Simulation summary

Formula  Symmetry  Case  Method  Result  expt.
TiSb2O6F2  P-3m1  -  rev-vdW-DF2  hole mass (harmonic mean over directions) 2.708 m_e  -
monoclinic MoSe<sub>2</sub>  P2<sub>1</sub>/m  -3.6% (001) biaxial strain  r²SCAN+D3(BJ)  lattice constant a 5.723 Å; lattice constant b 3.165 Å; lattice constant c 6.788 Å; density 6.862 g/cm³; mean distance to the nearest neighbour 2.517 Å; shortest distance from Se to its first shell of neighbours 2.486 Å  unstrained MoSe2 (hexagonal, P63/mmc): density 6.9806 g/cm³ (single crystal)